Computed values

LaBi2O4Br (space group No. 123) by DFT (r2SCAN) => lattice constant a 3.974 Å, lattice constant c 9.404 Å, density 7.835 g/cm³, mean distance to the nearest neighbour 2.442 Å, shortest distance from Bi to its first shell of neighbours 2.252 Å, longest distance from Bi to its first shell of neighbours 2.252 Å
ZnCN2 (space group R-3m), -0.8% biaxial strain in the (11-20) plane by PET-MAD-S 1.6 (machine-learned potential) => energy relative to the unstrained cell 1.114 meV/atom, mean in-plane stress, positive in tension -2.166 GPa
Cd2TiSe2S2 (space group No. 42) by HISS => calculated band gap 2.55 eV
TiPt5P (space group No. 123) by r2SCAN+rVV10 => density of states within about 0.2 eV of the Fermi level 0.568 states/eV per atom
aluminum monoselenide (space group No. 194) by DFT-LDA => calculated band gap 0.00 eV
CsLiZnS2 (space group No. 119) by PET-OMAD-S (machine-learned potential) => mean lattice thermal conductivity at 300 K 2.312 W/(m K), lattice thermal conductivity across the c axis at 300 K 2.635 W/(m K), lattice thermal conductivity along the c axis at 300 K 1.667 W/(m K), mean lattice thermal conductivity at 300 K with a single isotope of each element 2.348 W/(m K)
BaPb2V6O18 (space group No. 5), [001]–[010] shear strain: +3% by HISS => calculated smallest direct gap 4.757 eV, energy relative to the unstrained cell 0.854 meV/atom, shear stress 0.613 GPa
RbSiH2 (space group No. 5), +1% (100) biaxial strain by DFT (PBEsol) => energy relative to the unstrained cell 0.278 meV/atom, mean in-plane stress, positive in tension 0.193 GPa
MgAlIn2 (space group I-4m2), +3% biaxial strain in the (001) plane, other dimensions held by LAK (remark: doubtful) => energy relative to the unstrained cell 11.54 meV/atom
Nb5Mo3 (space group No. 123), under 3 GPa by hybrid DFT (HSE06) => calculated band gap 0.00 eV
4H-tin disulfide (space group No. 186), -1% (0001) biaxial strain by r2SCAN+D3(BJ) => energy relative to the unstrained cell 2.507 meV/atom, mean in-plane stress, positive in tension -1.709 GPa
Ba2ZrSnO6 (space group No. 225) by SevenNet-l3i5 (machine-learned potential) => highest zone-centre vibration of the computed cell 759.2 cm⁻¹